Computed values

Ca2Ni2Zn (Immm) / r2SCAN-L / D(E) averaged from about 0.2 eV below to about 0.2 eV above E$_{F}$ 0.524 states/eV per atom
Ba$_{2}$NiF$_{6}$, slab cut parallel to the (0001) plane, ≈9-Å-thick layer with the outermost Ba substituted by Ca, indices in the ordered crystal's lattice basis / HSE / net magnetization 0.22 Bohr magnetons per atom
La$_{2}$Pt$_{6}$Pd$_{2}$P (Cm), La$_{i}^{0}$ defect, 33-atom supercell, elemental reference states / GGA-PBEsol (remark: doubtful: the cell, or its vacuum, may be too small for this result) / formation enthalpy 2.00 eV
HfTa$_{5}$C$_{6}$ (P4/mmm), B$_{C}$ defect (site 3 of 4), 1 of 24 replaced / r2SCAN+SOC / D(E) averaged from about 0.4 eV below to about 0.4 eV above E$_{F}$ 0.283 states/eV per atom
Sc$_{4}$ZrNi$_{5}$ (P4/mmm) / HSE / D(E) averaged from about 0.2 eV below to about 0.2 eV above E$_{F}$ 0.553 states/eV per atom
Sr$_{2}$CuGaO$_{3}$S (P4/nmm), (1 0 0) surface, d$_{slab}$ = 9.6 Å / HSE (remark: doubtful: it includes the strain energy of another functional's geometry) / surface energy 0.93 J m-2
Cd$_{2}$Zn$_{3}$Se$_{2}$Te$_{3}$ (Cm), (0 1 0) surface, d$_{slab}$ = 4.3 Å / N12-SX / EA 2.82 eV
β-Al$_{2}$TiO$_{5}$ (Cmcm), Li$_{Al}$ defect, 1 of 12 replaced / DD-r2SCANH (remark: doubtful) / theoretical max. energy gap near E$_{F}$ 2.448 eV
W$_{2}$IrCo (P4/mmm), Cu$_{Co}$ defect, 1 of 8 replaced / r²SCAN / substitutional energy 0.53 eV
Mg$_{2}$Cd$_{3}$STe$_{4}$ (Cm), (0 1 0) surface, d$_{slab}$ = 9.0 Å / HISS+SOC / theoretical direct band gap 2.826 eV
MgPbSe$_{2}$ (P$\bar{1}$), Va$_{Se}^{0}$ defect (next to 2 Mg and 4 Pb), 32-atom supercell, elemental reference states / SevenNet-0 (machine-learned potential) / formation enthalpy 1.61 eV
MgTi$_{2}$Nb (P4/mmm), (1 1 0) surface, d$_{slab}$ = 11.7 Å / r²SCAN / D(E) averaged from about 0.2 eV below to about 0.2 eV above E$_{F}$ 1.308 states/eV per atom